Crystal & Symmetry & Case & Functional & Remark & Result \\
\hline
SnIn4Ag3 & No. 156 & Pb_{Sn} defect, 1 out of 4 & r2SCAN & doubtful: the cells may differ in a second way, such as a distortion that only some of them made, so their differences needn't come from the stated change & lattice parameter a 3.197 angstrom; cell length c 20.92 angstrom; ⟨dNN⟩ (dopant site, 12-fold coordination) 3.442 angstrom; relative change in volume per atom 1.221 % \\
Al2Ag3Au8 (010) & No. 65 & 22.4 Å thick film & r2SCAN+SOC & - & DOS near EF (about ±0.2 eV) 0.286 states/eV per atom \\
CaHBr2 & No. 2 & I_{Br} defect (site 2 of 2), 1 out of 16 & r2SCAN & - & computed max. energy gap near EF 5.292 eV; computed highest occupied to lowest unoccupied eigenvalue gap 5.292 eV \\
Pt2CoRh (11-20) & No. 166 & 5.4 Å thick film & HSEsol & - & DOS near EF (about ±0.2 eV) 0.393 states/eV per atom; spin polarisation in the vicinity of the Fermi level -51.26 %; max. atomic spin moment ms 2.408 μ_B \\
Zn8SSe7 & No. 156 & V_{Se}^0 defect (site 7 of 7), supercell of 48 atoms & vdW-DF-C09 & - & computed max. energy gap near EF 1.532 eV; computed highest occupied to lowest unoccupied eigenvalue gap 1.532 eV \\
KHBr2 & No. 194 & V_{H}^0 defect, supercell of 32 atoms & r2SCAN & - & computed max. energy gap near EF 3.525 eV; computed highest occupied to lowest unoccupied eigenvalue gap 1.186 eV \\
Zn4HgS3Te2 (010) & No. 8 & 4.1 Å thick film & r2SCAN & - & E_vac − E_CBM 3.26 eV \\
Ni2Pd5 (100) & No. 139 & 5.4 Å thick film & LDA & doubtful: the cells may differ in a second way, such as a distortion that only some of them made, so their differences needn't come from the stated change & magnetization M 0.38 Bohr magnetons per atom \\